Within PBE+D3(BJ), ordered Si0.5Ge2.5N4 (space group Pm) ((010) plane strained biaxially by -3%) is found to have a harmonic mean of the directional hole effective masses of 1.274 m0.
ordered Hf0.25Zr0.75O2 (space group P-4m2) (+0.8% uniaxial deformation along [110]) was studied in PBEsol (remark: doubtful), where its harmonic mean of the directional hole effective masses equals 1.470 m0.
GeBiSb3S7 (space group P3m1) was studied in rVV10, where its harmonic mean of the directional hole effective masses equals 0.397 m0.
Within r2SCAN, Ti5SiN8 (space group F-43m) (+2% biaxial strain in the (001) plane) is found to have a harmonic mean of the directional hole effective masses of 0.675 m0, an energy relative to the unstrained structure of 10.04 meV atom⁻¹ and a ⟨σ_∥⟩ (tension positive) of 7.780 GPa.
Within r2SCAN+D3(BJ), Al5PAs4 (space group R3m) is found to have a harmonic mean of the directional hole effective masses of 0.307 m0.
Within PBE, GaAl2As2P (space group Cm) (+3.6% uniaxial strain along [100], other dimensions held) is found to have a harmonic mean of the directional hole effective masses of 0.198 m0, an energy relative to the unstrained structure of 12.25 meV atom⁻¹ and a tension-positive uniaxial stress of 4.686 GPa.
B2NP (space group P-4m2) was studied in PBEsol, where its harmonic mean of the directional hole effective masses equals 0.264 m0, its Hill-averaged shear modulus G_H equals 213.2 GPa, its VRH Young's modulus equals 487.4 GPa, its elastic stiffness c11 equals 509.3 GPa and its elastic stiffness c12 equals 37.79 GPa.
Within PBE, YSeH (space group P-6m2) ((0001) plane strained biaxially by +1.5%) is found to have a harmonic mean of the directional hole effective masses of 0.210 m0, an energy relative to the unstrained structure of 4.496 meV atom⁻¹ and a ⟨σ_∥⟩ (tension positive) of 2.866 GPa.
When SiC (phase not stated) at ambient pressure is measured, the hole mass is 1 m_e. Within GFN1-xTB (tight binding), SiC (space group P3m1) (under 4.5 GPa pressure) is found to have a harmonic mean of the directional hole effective masses of 0.930 m0.
Si8CGe7 (space group C2) ((001) plane strained biaxially by -0.75%) was studied in PBEsol (remark: doubtful: the gap is so narrow that the bands may be inverted), where its harmonic mean of the directional hole effective masses equals 0.205 m0.
SnGe3Si2N8 (space group Pm) ((001) plane strained biaxially by +2%) was studied in PBEsol (remark: doubtful), where its harmonic mean of the directional hole effective masses equals 1.487 m0.
Mo3WS8 (space group Imm2) (+1.5% uniaxial strain along [001], other dimensions held) was studied in GFN1-xTB (tight binding) (remark: doubtful), where its harmonic mean of the directional hole effective masses equals 1.238 m0.